Computed values

crystal & space group & case & functional & V/N [A^3/atom] \\
\hline
orthorhombic GeSi$_2$O$_6$ & C222 & - & DFT (LDA) & 14 \\
orthorhombic Na$_9$Ga$_4$ & Cmcm & (001) plane strained biaxially by +3% & DFT (r2SCAN) & 27 \\